* SrPt₂ZnGe, (100) film, slab thickness of about 9 Å, indexed in the ordered cell, Pt atoms nearest the surface replaced with Pd: BEEF-vdW (remark: doubtful) average DOS within approximately ±0.2 eV of the Fermi level 0.493 states/eV per atom
* Pt2Pd2Sn (space group C2/m): r²SCAN+SOC average DOS within approximately ±0.2 eV of the Fermi level 0.555 states/eV per atom
* YPd₂Si₂, (100) film, thickness ≈ 8 Å, Ni substituted for the outermost Pd: HSE06 (remark: doubtful) average DOS within approximately ±0.2 eV of the Fermi level 0.435 states/eV per atom
* CaRh₂GaGe (space group I4mm, no. 107), (100) slab, slab thickness = 4.2 Å: SG4 average DOS within approximately ±0.2 eV of the Fermi level 0.707 states/eV per atom